When the (110) surface plane of LaAuIn (Pnma, #62) (8.1 Å film) is calculated with r2SCAN+SOC (remark: doubtful: it includes the strain energy of another functional's geometry), the surface energy is 1.09 J/m2.
When the (010) surface plane of K2SrZn2S4 (C2/m, #12) (8.0 Å film) is calculated with DFT-r2SCAN, the surface energy is 0.61 J/m2.
When the (100) surface of HfCoSi (P4/nmm) (9.2 Å film) is calculated with r2SCAN+rVV10, the surface energy is 2.90 J/m2.
When the (10-10) surface of IrCo4Pt (P-3m1) (9.0 Å film) is calculated with DFT-HSE06 (remark: doubtful: it includes the strain energy of another functional's geometry), the surface energy is 1.84 J/m2.